Simulation summary

- RuCo2NiSi8 (Pmmm, #47), applied [010]–[100] shear of +1.2%: GFN1-xTB (tight binding) (remark: doubtful: it relaxed to a cell whose proportions differ from the given one's by over 8%) strain energy 0.292 meV/atom, shear component of the stress tensor 0.521 GPa
- Ga3NO3 (P6_3/m, #176), under biaxial strain of -0.5% in the (0001) plane: HSE06@PBE theoretical E_g (direct) 1.502 eV
- Si2GeSn (R3m): GFN1-xTB (tight binding) cell volume per atom 24.6 Å3/atom
- K2SnF4 (I4/mmm, #139): PBEsol conduction-band effective mass 0.93 m0
- WO3 (Pm-3m, #221): PBE (remark: doubtful: it includes the strain energy of another functional's geometry) relative total energy (P21/c phase taken as zero) 32.33 meV/atom
- PtHf4C4Sn (P3m1): PBE (remark: doubtful: it includes the strain energy of another functional's geometry) ΔE_f -0.19 eV/atom
- La3Sc3Zn2C2 (P-4m2, #115): PBEsol cell volume per atom 21.5 Å3/atom
- CaTaNb2O6 (Amm2): MS2 (remark: doubtful) average DOS within approximately ±0.2 eV of the Fermi level 0.289 states/eV per atom
- Al2Se3 (C2/m, #12): HSE06@PBE theoretical E_g (direct) 1.637 eV [lab value: Al2Se3 (defect wurtzite, P63mc): band gap = 3.1 eV (300 K)]
- Li2SnPbI6 (P4/mmm, #123): PBEsol conduction-band effective mass 0.09 m0
- SbAlO3 (P4mm, #99), lattice parameters set to SbFeO3 values: LDA orientationally averaged effective hole mass (harmonic average) 0.551 m0
- SnO (P4/nmm, #129), lattice parameters set to PbO values: HSE06 theoretical bandgap 1.62 eV [lab value: unstrained SnO (P4/nmm): band gap = 0.7 eV (indirect, optical absorption)]